1. amorphous SiO$_2$ with 4.1×10¹⁴ OH/cm², reaction O-H* + Ru(EtCp)(NC4H4) → O-Ru(EtCp)* + pyrrole (Ru(EtCp)(NC4H4) = (ethylcyclopentadienyl)(pyrrolyl)ruthenium) at a full inhibitor layer of acetic acid (bound by AcOH + OH* → C2H3O2* + H2O; 3.4 per nm²), lateral cell area 1.45 nm², under 10 Pa of gas: transition-state theory on rev-vdW-DF2//r2SCAN+rVV10 (remark: not checked against measurements; from a constrained structure, not a true saddle; one patch of a glass that a learned potential made; the slab has a lower form; with estimated vibrations) Arrhenius activation energy of the surface reaction starting from the adsorbed state at 250 °C 2.32 eV, log10 of the first-order rate constant for reaction of the adsorbed species, in s⁻¹, at 250 °C -10.5, log k$_b$ (base 10, backward reaction, s⁻¹) at 250 °C 2.0, log10 of the probability of reaction per gas-surface collision at 250 °C -23.5